DFT results

compound	space group	theory	remark	result
Na2Li2Zn2SeS3	Cm	r²SCAN	doubtful	hole effective mass m_h* harmonically averaged over directions 0.793 mₑ
RaMg2TeS2	Immm	TASK	doubtful	hole effective mass m_h* harmonically averaged over directions 0.505 mₑ
AsOBr	P4/nmm	r2SCAN+D3(BJ)	-	hole effective mass m_h* harmonically averaged over directions 0.664 mₑ
SnPbSi2O8	P2/m	SOGGA	-	hole effective mass m_h* harmonically averaged over directions 1.467 mₑ
keutschite (AgCu2AsS4)	-	TASK	-	hole effective mass m_h* harmonically averaged over directions 0.327 mₑ
Cd3Hg2S4Te	Imm2	r²SCAN	doubtful: the gap is so narrow that the bands may be inverted	hole effective mass m_h* harmonically averaged over directions 0.155 mₑ
SrHfF6	R-3m	LDA	doubtful	hole effective mass m_h* harmonically averaged over directions 2.682 mₑ
AgSnGaF6	P3	r2SCAN+rVV10	doubtful	hole effective mass m_h* harmonically averaged over directions 4.293 mₑ
ScInAlN3	P-3m1	r²SCAN	-	hole effective mass m_h* harmonically averaged over directions 0.634 mₑ
BaPbSe2	R-3m	r²SCAN	-	hole effective mass m_h* harmonically averaged over directions 0.403 mₑ
Mg4Sn3GeP8	P1	LDA	-	hole effective mass m_h* harmonically averaged over directions 0.318 mₑ
CsBeBr3	Cmc21	r²SCAN	-	hole effective mass m_h* harmonically averaged over directions 1.738 mₑ; max. Γ phonon freq. (computed cell) 544.8 cm^-1